Within r2SCAN+rVV10 with HSE06 band edges, a cubic SrF2 (111)/α-ThSiO4 (100) junction is found to have a valence offset (film less substrate) of -1.27 eV and a conduction offset (film less substrate) of 0.997 eV.
Within r2SCAN+rVV10 with HSE06 band edges, a vertical PtSSe/WSeS heterostructure of monolayers (remark: this method failed a lab check: barrier for holes) is found to have a hole barrier from the lower sheet into the upper of 0.119 eV.
Within r2SCAN+rVV10, monoclinic NbSb2 (20-1) on trigonal MgI2 (0001) is found to have a shortest distance across of 3.88 Å and an interface dipole of 0.301 eV.
Within r2SCAN+rVV10, the Re (0001)/tungsten carbide-structured TaN (10−10) interface is found to have a work of separation of 3.16 J/m², a work of adhesion (at most twice the metal's surface energy) of 3.16 J/m², a contact angle of 90.8 degrees and a spacing of 1.93 Å.
TaRu4Al3 (space group P4/mmm, tetragonal) (partner: MgO(001)) was studied in DFT (r2SCAN), where its work of adhesion to MgO(001) by r2SCAN equals 2.10 J/m² and its wetting ratio with MgO(001) by r2SCAN equals 0.37.
Within r2SCAN+rVV10, B1 KI (100) on rhombohedral IrF3 (10-11) is found to have a work of separation of 0.763 J/m², a shortest distance across of 2.41 Å and an interface dipole of -3.56 eV.
a cubic SrS (100)/orthorhombic Sr2Si (001) junction was studied in r2SCAN+rVV10 with HSE06 band edges, where its valence offset (film less substrate) equals -2.79 eV and its conduction offset (film less substrate) equals -0.169 eV.
P6/mmm LaZn5(0001) on Fm-3m NaCl(100) was studied in r2SCAN+rVV10, where its shortest distance across equals 3.05 Å and its interface dipole equals 1.04 eV.
Fm-3m K2O(111) on R-3m RbTmO2(0001), fit 2 was studied in r2SCAN+rVV10, where its work of separation equals 0.701 J/m², its shortest distance across equals 2.55 Å and its interface dipole equals 1.41 eV.
Within r2SCAN+rVV10 with HSE06 band edges, Fm-3m LiCl(100) on Fd-3m Ca2Ta2O7(110) is found to have a valence offset (film less substrate) of -1.37 eV and a conduction offset (film less substrate) of 2.81 eV.
Within r2SCAN+rVV10, tetragonal SnO2 (100) on rhombohedral Al2O3 (0001) is found to have a work of separation of 0.834 J/m², a shortest distance across of 1.88 Å and an interface dipole of 0.128 eV.
Within DFT (r2SCAN), Ta2CoNiB2 (space group Pmc21, orthorhombic) (partner: Cu(111), face: (1 0 0)) is found to have a work of adhesion to Cu(111) by r2SCAN of 3.63 J/m² and a wetting ratio with Cu(111) by r2SCAN of 1.16.
Within r2SCAN+rVV10 with HSE06 band edges, an orthorhombic CaSO4 (100)/olivine-type Ca2GeO4 (101) junction is found to have a valence offset (film less substrate) of -1.24 eV and a conduction offset (film less substrate) of 1.53 eV.
P63/mmc Co(0001) on Pnma PbCl2(001) was studied in r2SCAN+rVV10, where its shortest distance across equals 2.35 Å and its interface dipole equals 1.13 eV.
Hf5Zr4 (space group P63/mcm) was studied in DFT (r2SCAN), where its volume equals 22.5 Å³/atom.
Within r2SCAN+rVV10 with HSE06 band edges, a monoclinic Al2O3 (100)/zinc-blende BeTe (110) junction is found to have a valence offset (film less substrate) of -3.68 eV and a conduction offset (film less substrate) of 0.577 eV.